Calculated properties

r²SCAN with HSE06 band edges gives K_Ba in BaPdTeO6 (#149) (remark: further charges may be stable) an acceptor level (-1/0) above E_v of 0.63 eV and an acceptor level (-1/0) below E_c of 2.69 eV.